First-principles data

## clean (110) face of GaAs, reaction Bi (adatom) + As (top layer) → Bi (top layer) + As (adatom) (incorporation of an adatom), periodic surface cell, 1.35 nm²
RPBE//r2SCAN+rVV10 results
remark: not checked against measurements
reaction energy for incorporation (negative = exothermic): 0.66 eV

## clean InAs(110), reaction Sb (adatom) + As (top layer) → Sb (top layer) + As (adatom) (incorporation of an adatom), 1.57 nm² cell
HSE06-D3(BJ)//r2SCAN+rVV10 results
remark: not checked against measurements
reaction energy for incorporation (negative = exothermic): 0.30 eV

## clean (110) face of GaAs, reaction Be (adatom) + Ga (top layer) → Be (top layer) + Ga (adatom) (incorporation of an adatom), periodic surface cell, 1.35 nm²
r2SCAN+rVV10 results
remark: not checked against measurements
reaction energy for incorporation (negative = exothermic): -1.12 eV

## clean Si(001)-(2×1) under −3.0% biaxial strain, reaction Pb (adatom) + Si (top layer) → Pb (top layer) + Si (adatom) (incorporation of an adatom), periodic surface cell, 2.22 nm²
HSE06-D3(BJ)//r2SCAN+rVV10 results
remark: not checked against measurements
reaction energy for incorporation (negative = exothermic): 0.41 eV